Computed values

compound; space group; method; result
Cu2MgIn2S5; Cm, no. 8; r²SCAN; "one-dimensional r.m.s. amplitude of vibration of copper atoms at 0 K 0.056 Å; one-dimensional r.m.s. amplitude of vibration of magnesium atoms at 0 K 0.060 Å; one-dimensional r.m.s. amplitude of vibration of indium atoms at 0 K 0.041 Å; one-dimensional r.m.s. amplitude of vibration of sulfur atoms at 0 K 0.052 Å"
Sc2(SeO3)2(SeO4); P21/c, no. 14; r²SCAN; "one-dimensional r.m.s. amplitude of vibration of scandium atoms at 0 K 0.043 Å; one-dimensional r.m.s. amplitude of vibration of selenium atoms at 0 K 0.039 Å; one-dimensional r.m.s. amplitude of vibration of oxygen atoms at 0 K 0.066 Å"
HfV4S8; P63/mmc, no. 194; r²SCAN; "one-dimensional r.m.s. amplitude of vibration of hafnium atoms at 0 K 0.032 Å; one-dimensional r.m.s. amplitude of vibration of vanadium atoms at 0 K 0.039 Å; one-dimensional r.m.s. amplitude of vibration of sulfur atoms at 0 K 0.047 Å"
thallium jarosite (TlFe3(SO4)2(OH)6); -; r²SCAN+U; "one-dimensional r.m.s. amplitude of vibration of thallium atoms at 0 K 0.040 Å; one-dimensional r.m.s. amplitude of vibration of iron atoms at 0 K 0.042 Å; one-dimensional r.m.s. amplitude of vibration of hydrogen atoms at 0 K 0.137 Å; one-dimensional r.m.s. amplitude of vibration of sulfur atoms at 0 K 0.043 Å; one-dimensional r.m.s. amplitude of vibration of oxygen atoms at 0 K 0.062 Å"